Q: What does hybrid DFT (HSE06) give for Mg2TiS4 (Cmm2)?
A: The calculated bandgap is 1.84 eV.